AsOF in P-1
functional: HSE06+D3
calculated smallest direct gap: 5.106 eV

triclinic GaPSSe3 in P1
functional: HISS
calculated smallest direct gap: 3.384 eV

rhombohedral BiK2LiCl6 in R3
functional: HISS
calculated smallest direct gap: 5.381 eV

stannite SnHgCu2Se4, +0.5% [110] uniaxial strain
functional: HISS
calculated smallest direct gap: 0.804 eV
energy relative to the unstrained cell: 0.160 meV/atom
uniaxial stress, positive in tension: 0.395 GPa
expt.: unstrained SnHgCu2Se4 (stannite, I-42m): band gap 0.17 eV (300 K, direct)

monoclinic Be2Br3I in Cm, using the Be2Cl3I cell parameters
functional: r2SCAN
calculated smallest direct gap: 5.474 eV

rhombohedral GaYN2 in R3m, using the ScGaN2 cell parameters
functional: r2SCAN+SOC
calculated smallest direct gap: 2.322 eV

orthorhombic Al2Ga2As3P in Cmm2
functional: PBEsol
calculated smallest direct gap: 1.212 eV

cubic CdS in F-43m, -1% [001] uniaxial strain
functional: r2SCAN50
calculated smallest direct gap: 4.567 eV
expt.: unstrained CdS (zincblende, F-43m): band gap 2.46 eV (300 K, direct)